Simulation summary

Formula, Functional, Remark, Result
Cl on O's site in amorphous InGaZnO4 of low density (4.75 g/cm³), HISS, a learned potential made the glass; not checked against measurements; the sites that gave a value needn't be typical, "O vacancy filling energy standard deviation across sites (½Cl2 as the source, initial charge 0, final charge +1, Fermi energy at the CBM) 0.45 eV"
F on O's site in amorphous In-Ga-Zn oxide (In:Ga:Zn = 10:1:1), HSE06 hybrid DFT, a learned potential made the glass; not checked against measurements, "O vacancy filling energy standard deviation across sites (½F2 as the source, initial charge +2, final charge +1, Fermi energy at the CBM) 0.30 eV"
chlorine incorporated in place of oxygen in an amorphous In-Ga-O network (In-to-Ga ratio of 2 to 1), DD-PBE0, a learned potential made the glass; not checked against measurements; only 4 of 8 sites gave a value; the sites that gave a value needn't be typical, "O vacancy filling energy standard deviation across sites (½Cl2 as the source, initial charge +2, final charge +1, Fermi energy at the CBM) 0.38 eV"
chlorine incorporated in place of oxygen in an amorphous Ga-Zn-O network (Ga-to-Zn ratio of 2 to 1), r2SCAN meta-GGA, a learned potential made the glass; not checked against measurements, "O vacancy filling energy standard deviation across sites (½Cl2 as the source, initial charge 0, final charge +1, Fermi energy at the CBM) 0.41 eV; O vacancy filling energy standard deviation across sites (½Cl2 as the source, initial charge +2, final charge +1, Fermi energy at the CBM) 0.20 eV"
Cl occupying the oxygen site in amorphous 5:1:3 In-Ga-Zn oxide, HSE06 hybrid DFT, a learned potential made the glass; not checked against measurements; the sites that gave a value needn't be typical, "O vacancy filling energy standard deviation across sites (½Cl2 as the source, initial charge 0, final charge +1, Fermi energy at the CBM) 0.67 eV; O vacancy filling energy standard deviation across sites (½Cl2 as the source, initial charge +2, final charge +1, Fermi energy at the CBM) 1.02 eV"
chlorine incorporated in place of oxygen in an amorphous Ga-Zn-O network (Ga-to-Zn ratio of 1 to 5), HSE06 (relaxed in HSE06), a learned potential made the glass; not checked against measurements, "O vacancy filling energy standard deviation across sites (½Cl2 as the source, initial charge +2, final charge +1, Fermi energy at the CBM) 0.72 eV"